Calculated properties

| compound | symmetry | method | result |
|---|---|---|---|
| Sn$_2$InCsTe$_6$ | P1 | HSEsol | formation energy -0.40 eV per atom |
| low-temperature 2H-barium manganite | - | r²SCAN+U | formation energy -2.54 eV per atom |
| NaLa3ZnO6 | R-3c | DFT (r2SCAN) | electronic permittivity by r2SCAN 4.53 |
| Rb2Y2FeO5 | P1 | r²SCAN+U | magnetic moment 0.00 μB per atom |